DFT results

mTASK gives Fe2Co9Cu (space group P4/mmm, tetragonal) a density of states within about 0.4 eV of the Fermi energy of 0.673 states/eV per atom, a spin polarization P close to the Fermi level of -70.32 % and a highest spin magnetic moment among all atomic sites of 2.845 μB.
HSE06+D3(BJ) predicts that WMo2TiSe8 (space group P3m1) (+3.6% uniaxial strain along [11-20]) has a density of states within about 0.4 eV of the Fermi energy of 0.084 states/eV per atom, a strain energy of 13.05 meV atom⁻¹ and a uniaxial stress (+ tensile, − compressive) of 5.833 GPa.
r²SCAN gives Co8BC3 (space group C2/m, monoclinic) (FM ordering) a density of states within about 0.4 eV of the Fermi energy of 0.754 states/eV per atom, a spin polarization P close to the Fermi level of -53.79 % and a highest spin magnetic moment among all atomic sites of 0.858 μB.
HSE12 predicts that Li5MnPt6 (space group Immm, orthorhombic) (remark: not the ground state) has a density of states within about 0.4 eV of the Fermi energy of 0.227 states/eV per atom, a spin polarization P close to the Fermi level of -2.85 % and a highest spin magnetic moment among all atomic sites of 4.426 μB.
BEEF-vdW predicts that Bi3RuFe2O9 (space group C2/m, monoclinic) has a density of states within about 0.4 eV of the Fermi energy of 0.607 states/eV per atom, a spin polarization P close to the Fermi level of -33.43 % and a highest spin magnetic moment among all atomic sites of 3.443 μB.
BEEF-vdW gives WTiSSe3 (space group C2/m) a density of states within about 0.4 eV of the Fermi energy of 0.574 states/eV per atom.
optB88-vdW predicts that VHf2NbO8 (space group Cmm2, orthorhombic) has a density of states within about 0.4 eV of the Fermi energy of 0.318 states/eV per atom, a spin polarization P close to the Fermi level of 98.72 % and a highest spin magnetic moment among all atomic sites of 1.726 μB.
GGA-PBEsol predicts that TiNbAl6 (space group Cmme, orthorhombic) (under 6 GPa) has a density of states within about 0.4 eV of the Fermi energy of 0.301 states/eV per atom.
WC predicts that In7N2P2Sb3 (space group R3m, rhombohedral) has a density of states within about 0.4 eV of the Fermi energy of 0.137 states/eV per atom.
LAK gives Pb8SiC7 (space group P3m1, trigonal) (under 2 GPa) a density of states within about 0.4 eV of the Fermi energy of 0.289 states/eV per atom.
r2SCAN+rVV10 gives AlIr2Cu21 (space group P2/m, monoclinic) a density of states within about 0.4 eV of the Fermi energy of 0.353 states/eV per atom.
GGA-PBEsol gives Sn3As2Se6 (space group P-31m, trigonal) a density of states within about 0.4 eV of the Fermi energy of 0.228 states/eV per atom.
r2SCAN+D3(BJ) predicts that NbSeS (space group Pm, monoclinic) has a density of states within about 0.4 eV of the Fermi energy of 0.566 states/eV per atom.
r²SCAN predicts that Fe6GaAl5 (space group Cmmm, orthorhombic) ((001)-layered antiferromagnetic order) has a density of states within about 0.4 eV of the Fermi energy of 0.907 states/eV per atom and a highest spin magnetic moment among all atomic sites of 1.848 μB.
mBEEF gives Pt12AlSi3 (space group P4/mmm, tetragonal) a density of states within about 0.4 eV of the Fermi energy of 0.360 states/eV per atom.
LDA predicts that Fe2As2O7 (space group P2_1/c, monoclinic) has a density of states within about 0.4 eV of the Fermi energy of 0.484 states/eV per atom, a spin polarization P close to the Fermi level of -96.59 % and a highest spin magnetic moment among all atomic sites of 3.503 μB.